{"formula": "rock salt zirconium mononitride", "sg": "#225", "case": "(111) in-plane biaxial strain of -2.4%, no out-of-plane cell relaxation", "xc": "r2SCAN", "density of states within about 0.2 eV of the Fermi energy [states/eV per atom]": 0.304, "mean magnitude of the group velocity on the Fermi surface [10⁵ m/s]": 10.71, "E_strained − E_unstrained [meV atom⁻¹]": 27.32, "half-trace of the in-plane stress tensor (compression negative) [GPa]": -16.07}
{"formula": "BeMg2ZnSeTe3", "sg": "#38", "xc": "PBEsol", "atomic volume [A^3/atom]": 27.3}
{"formula": "indium gallium zinc oxide", "sg": "#160", "case": "(0001) plane strained biaxially by -1%", "experimental value": "unstrained InGaZnO4 (R-3m): band gap = 3.5 eV (single crystal)", "xc": "PBEsol", "calculated minimum direct band gap [eV]": 1.152}
{"formula": "MgMoIr2", "sg": "#123", "xc": "PBEsol", "remark": "without LO-TO splitting", "highest phonon wavenumber at q = 0 (without LO–TO splitting) [1/cm]": 309}
{"formula": "Li2ReBr4Cl2", "sg": "#2", "xc": "BEEF-vdW", "remark": "not the ground state; doubtful", "direction-averaged hole mass mh (harmonic mean) [m0]": 2.110}
{"formula": "ordered Ba0.25Sr0.25Ca0.5O", "sg": "#65", "xc": "HSE06", "formation energy from the elements [eV/atom]": -2.70}
{"formula": "SrPt2B2C", "sg": "#139", "xc": "PBEsol", "incompressibility [GPa]": 185}
{"formula": "Rb2BiSbO4", "sg": "#5", "case": "under uniaxial strain of -1.5% in the [100] direction", "xc": "r2SCAN", "ε(0)": 10.5}